First-principles data

DFT (r2SCAN) run on In3GaTe4 [I422], +2% biaxial strain in the (001) plane finished: E(ε) − E(0) = 3.230 meV atom⁻¹, mean in-plane stress σ_∥ (positive = tensile) = 0.794 GPa
DFT-PBEsol run on GdLaPd4 [#216], +1% biaxial strain in the (001) plane finished: largest atomic spin magnetic moment = 6.765 μ_B, E(ε) − E(0) = 1.417 meV atom⁻¹, mean in-plane stress σ_∥ (positive = tensile) = 1.240 GPa
DFT-PBE run on rock-salt PbSe finished: crystal density = 7.927 g/cm3, average nearest-neighbor distance ⟨d_NN⟩ = 3.106 Å, a = 6.213 Å, mean distance between the selenium site and the 6 closest atoms = 3.106 Å [experiment: density 8.3 g/cm³, a = 6.124 Å (cubic, 299 K)]
DFT-PBE run on cubic PbZrO3 [#221], started as Pm-3m finished: calculated direct band gap = 2.450 eV